Calculated properties

ε-Ti2N [P4_2/mnm] by r2SCAN => surface energy of the most stable facet and termination 2.44 J/m²
LaIrAs [I41md] by r2SCAN => surface energy of the most stable facet and termination 0.94 J/m²